Cu$_3$Si (tricopper silicide) [P6$_3$/mmc, No. 194] by r2SCAN => ratio of the two largest principal plasma energies (smaller/larger) 0.92, planar-surface α$_s$ 31 %, visible light transmittance of a film 10 nm thick 27 %, quasi-static Q$_{LSPR}$ (−ε$_1$/ε$_2$) at 633 nm 0.00, optical reflectivity at a wavelength of 633 nm 41 %, reflectance contrast between polarisations at 633 nm 17 points
Mg2CoV2O8 [Cmce] by r²SCAN+U => average linear thermal expansion coefficient at 300 K from r2SCAN+U in the full quasi-harmonic approximation 8.4 10⁻⁶/K, proportion of the positive part of the thermal expansion coefficient α at 300 K cancelled by phonons with Grüneisen parameter γ < 0, from r2SCAN with a Hubbard U correction 0.00 %
NiAsO4 [I41md] by r²SCAN+U => B$_0$ 190 GPa
Hf$_2$YN$_3$ [P$\bar{3}$m1, No. 164] by the Boltzmann equation for a metal (r²SCAN, scaled by Ziman's formula, with PBEsol's spin-orbit correction) => ρ$_{ph}$(77 K) from Ziman's resistivity formula 1.61 micro-ohm cm